Simulation summary

When LiAlS$_{2}$ (space group #156) is calculated with r2SCAN, the hole effective mass (harmonic mean over directions) is 0.867 m_0.
When Ba$_{2}$SrCa (space group #99) is calculated with HISS, the calculated energy band gap is 0.00 eV.
We ran PBEsol on Ag$_{2}$ZnSe$_{4}$ (space group #88) (fixed Ag$_{2}$CdSe$_{4}$ cell) and found that its calculated energy band gap is 0.00 eV.
When Mg$_{6}$HgSe$_{3}$Te$_{4}$ (space group #160) is calculated with r2SCAN, the calculated energy band gap is 1.25 eV.
We ran HSE06 on Rb$_{2}$CaCl$_{2}$Br$_{2}$ (space group #139) and found that its volume per atom is 36.1 Å^3/atom.
When Ga$_{4}$Al$_{2}$P$_{5}$Sb (space group #156) is calculated with PET-OMat-S (machine-learned potential), the volume per atom is 22.3 Å^3/atom.
We ran r2SCAN on InAlN$_{2}$ (space group #160) (+1.6% (10$\bar{1}$0) biaxial strain) and found that its elastic strain energy is 6.581 meV atom⁻¹ and its ⟨σ$_{∥}$⟩ (tension positive) is 5.139 GPa.
We ran HSE06 on half-Heusler HfPdSn and found that its calculated lowest direct bandgap is 1.775 eV.
When 2H-SnS2 (space group P-3m1) (-3% biaxial strain in the (0001) plane) is calculated with rev-vdW-DF2, the volume per atom is 22.2 Å^3/atom.
When AgPdH$_{3}$ (space group #194) is calculated with HSE06, the heat of formation is 0.12 eV per atom.
We ran LDA on NbTa$_{3}$ (space group #71) (under 8 GPa) and found that its mean density of states in a window of roughly ±0.2 eV centred on E$_{F}$ is 1.279 states/eV per atom and its mean carrier speed at the Fermi energy is 4.847 10⁵ m/s.
When Y4Cu4O4SSe3 (space group P4mm) is calculated with DD-RSH-CAM+SOC, the calculated lowest direct bandgap is 3.140 eV.